DFT results

* VNiP (space group Pnma, No. 62): LDA incompressibility 253 GPa